Computed values

polar orthorhombic (Pca21) Hf0.5Zr0.5O2, (111) film at 0% biaxial strain, one quasi-random Hf16Zr16O64 cell, uniform polarization reversal with oxygen crossing the cation planes, through Pbcm by PBEsol (remark: the same calculation in r2SCAN+rVV10 missed its lab check; real films switch at far lower fields) → intrinsic coercive field for forward switching, from the steepest slope of the energy path 16.2 MV/cm, backward-switching intrinsic Ec, from the steepest gradient of the energy–polarization path 16.3 MV/cm
monoclinic HfO2, C–H defect pair (C_O–H_i), 3-coordinate O site, mean O–Hf bond length 2.08 Å, spin-only moments 0 μB (charge +3) and 1 μB (charge +2), charge +2 in a higher-lying local minimum by DD-r2SCAN (remark: it has rearranged away from the named sites; one charge is never the lowest (negative U); such values missed their lab check) → vertical transition energy for radiative electron capture, initial charge state +3 0.45 eV, vertical defect-to-conduction-band transition energy, initial charge +2 2.79 eV
gas-phase dissociation Zn(iBu) → Zn + iBu by ωB97M-V//ωB97X-D3(BJ) (remark: not checked against measurements) → energy required to break the bond at T = 0 K 0.51 eV
NH2/NH-terminated amorphous Si3N4 (4.3 NH2/nm², 4.3 NH/nm²), MoCl5 adsorbed on a full inhibitor layer of octylphosphonic acid (bound by OctPO3H2 + NH2* → PC8H18O3* + NH3; 4.3 per nm²), less one molecule per cell,, 1.16 nm² supercell by r2SCAN+rVV10 (remark: not checked against measurements; one patch of a glass that a learned potential made; the reference layer relaxed to a lower form; the slab has a lower form) → energy change on adsorption of the intact molecule (negative if bound) -0.51 eV
Pca2₁ HfO2 with 6.25% Lu on cation sites, compensated by vacancies on 1.56% of O sites, fully relaxed, single Hf30Lu2O63 SQS by LDA (remark: not checked against measurements) → unit-cell parameter a 5.188 Å, lattice parameter b 4.987 Å, cell parameter c 5.021 Å
CuAl2 [I4/mcm], O migration by the interstitial mechanism, in the slowest direction, within the (001) plane by RPBE + harmonic transition-state theory on rescaled r2SCAN geometries and vibrations (remark: not checked against measurements) → log₁₀ D (D in m²/s) at 100 °C -28.5, log₁₀ D (D in m²/s) at 400 °C -18.2, log₁₀ D (D in m²/s) at 800 °C -13.5, diffusion Ea (local Arrhenius slope, 400 °C) 1.70 eV, log₁₀[D₀/(m² s⁻¹)] at 400 °C -5.5
amorphous SiO2 with 4.1 OH per nm², (2,4-dimethylpentadienyl)(ethylcyclopentadienyl)ruthenium adsorbed on a full inhibitor layer of acetic acid (bound by AcOH + OH* → C2H3O2* + H2O; 3.4 per nm²), less one molecule per cell,, 1.45 nm² cell by ωB97M-V//r2SCAN+rVV10 (remark: not checked against measurements; one patch of a glass that a learned potential made; the slab has a lower form) → energy change on adsorption of the intact molecule (negative if bound) -0.89 eV
oxygen vacancy (V_O) in amorphous indium gallium zinc oxide with In:Ga:Zn = 1:3:6, model 8 (154 atoms/cell) by DD-PBE0 + transition-state theory with r2SCAN prefactors (remark: a learned potential made the glass; not checked against measurements) → Arrhenius activation energy of the defect diffusivity (q = +2, 100–400 °C) 1.13 eV, common logarithm of the pre-exponential diffusion constant D₀ in cm² s⁻¹, charge state +2, 100 to 400 °C -1.4
Ir [Fm-3m], I at an interstitial site (I_i), energetically preferred site, I with 6 neighboring Ir by r²SCAN → lowest of the three local vibrational mode energies of I (host atoms fixed) 34 meV, ħω_2 of I in the frozen host (ω1 ≤ ω2 ≤ ω3) 34 meV, highest of the three localised-mode energies of iodine (frozen host) 34 meV
freestanding (101)-oriented tetragonal Hf0.5Zr0.5O2 (P42/nmc) thin film with a thickness of 4 cation layers, indices defined for lattice constants 3.6, 3.6, 5.2 Å, hafnium and zirconium occupying alternate planes, nothing adsorbed by r2SCAN+rVV10 (remark: not checked against measurements) → effective coordination number CN_eff for cation plane 1, starting from the termination with the higher vacuum level 6.1, effective coordination number CN_eff for cation plane 2, starting from the termination with the higher vacuum level 7.1, effective coordination number CN_eff for cation plane 3, starting from the termination with the higher vacuum level 7.1, effective coordination number CN_eff for cation plane 4, starting from the termination with the higher vacuum level 6.1
gaseous MoClBr3, name: tribromochloromolybdenum by CCSD(T)//ωB97X-D3(BJ) (remark: not checked against measurements) → vertical ionisation energy (VIE) 8.49 eV, adiabatic ionisation energy 8.47 eV, electron affinity (vertical) 2.14 eV, electron affinity (adiabatic) 2.90 eV, VDE (anion) 3.44 eV
hcp Ru(0001) / Pmmn Cu3Al(100) junction, bottom-up, matched 4:1 in-plane cells, ≤ 2.6% lattice strain, aligned close-packed directions by r2SCAN + Landauer transport (remark: this method missed its lab check on sharp joins of pure metals; an idealized interface) → specific resistance (resistance × area) 1.31 fΩ m², average electron reflection coefficient, incident from the bottom Ru 72.2 %, R̄ for electrons incident from the upper Cu3Al 53.0 %, ballistic Landauer conductance per unit area 0.4795 ×10¹⁵ S/m²